{"formula": "monoclinic In3SbSeTe5", "sg": "Cm", "xc": "SCAN", "remark": "doubtful: it includes the strain energy of another functional's geometry", "E_f [eV/atom]": -0.3}
{"formula": "cubic Ni2MnIn", "sg": "Pm-3m", "xc": "SevenNet-0 (machine-learned potential)", "Hill shear modulus [GPa]": 20.87, "Hill-averaged Young's modulus [GPa]": 59.12, "maximum zone-centre vibrational frequency of the computational cell [cm^-1]": 216.9, "E − E(Fm-3m ordering) [meV atom⁻¹]": 40.90, "ν_H": 0.416, "longitudinal sound speed in the polycrystalline material [km s⁻¹]": 4.136}
{"formula": "WPtS4", "sg": "C2/m", "case": "at 3 GPa", "xc": "PBE+D3(BJ)", "ρ [g/cm³]": 7.813, "mean distance to the closest neighbouring atom [angstrom]": 2.360, "average Pt-site bond length (6 nearest neighbors) [angstrom]": 2.425}
{"formula": "orthorhombic YNbSe4", "sg": "Cmc21", "case": "at 1.5 gigapascals", "xc": "GGA-PBE", "density of states N(E) averaged over approximately E_F ± 0.4 eV [states/eV per atom]": 0.365}